When YC in Pna21 is calculated with r2SCAN+rVV10, the ΔE_f is -0.4 eV/atom.
We ran r2SCAN+rVV10 on As2 S3 Si3 in P1 and found that its ΔE_f is -0.4 eV/atom.
We ran r2SCAN+rVV10 on Pt3 S4 Zn1 in P-43n and found that its ΔE_f is -0.6 eV/atom.
We ran r2SCAN+U on Co1 O6 Pd1 Zr1 in P2_1/c and found that its ΔE_f is -1.7 eV/atom.
When Ir2 O7 Ru1 in C222_1 is calculated with r2SCAN+rVV10, the ΔE_f is -1.0 eV/atom.
When In1 Li4 O2 in P3m1 is calculated with DFT (r2SCAN), the ΔE_f is -1.5 eV/atom.
When MnP-type CoAs is calculated with DFT (r2SCAN), the ΔE_f is -0.2 eV/atom. Experiment gives it a formation enthalpy of -13.6 kcal/mol (CoP type, 298 K).
When O2 Zr3 in Cm is calculated with DFT (r2SCAN), the ΔE_f is -2.3 eV/atom.
When Ni3 W1 in C2/m is calculated with DFT (r2SCAN), the ΔE_f is -0.1 eV/atom.
When Cu3 Ni1 O5 in P-1 is calculated with r2SCAN+U, the ΔE_f is -0.8 eV/atom.
We ran r2SCAN+rVV10 on Mo1 Na1 O6 Re2 in P-1 and found that its ΔE_f is -1.8 eV/atom.
When Ni3 O5 V1 in P2_1/m is calculated with r2SCAN+U, the ΔE_f is -1.6 eV/atom.
When Mn1 Rh2 Sc2 Ti1 in P-3m1 is calculated with DFT (r2SCAN), the ΔE_f is -0.6 eV/atom.
We ran DFT (r2SCAN) on Be3 N1 P1 in R3c and found that its ΔE_f is -0.4 eV/atom.
We ran r2SCAN+U on Co1 Ga2 O6 Ti1 in C2/c and found that its ΔE_f is -2.3 eV/atom.
When Mn2 O5 P1 in C2/c is calculated with DFT (r2SCAN), the ΔE_f is -2.2 eV/atom.
When Al2 B5 in C2/m is calculated with DFT (r2SCAN), the ΔE_f is 0.0 eV/atom.
We ran r2SCAN+rVV10 on Nb2Fe3Ge in P63/mmc and found that its ΔE_f is -0.3 eV/atom.
When Cu4CrSe5 in R-3m is calculated with r2SCAN+rVV10, the ΔE_f is -0.3 eV/atom.
When Cu2 Ru1 Te3 in R-3m is calculated with r2SCAN+rVV10, the ΔE_f is 0.0 eV/atom.
When Ba3 O5 Zn2 in C2 is calculated with DFT (r2SCAN), the ΔE_f is -2.4 eV/atom.
When Bi1 S1 Sb1 in C2/m is calculated with r2SCAN+rVV10, the ΔE_f is -0.2 eV/atom.
When BaAgTe2 in C2/c is calculated with DFT (r2SCAN), the ΔE_f is -1.1 eV/atom.
We ran DFT (r2SCAN) on TiNiGe in P63mc and found that its ΔE_f is -0.7 eV/atom.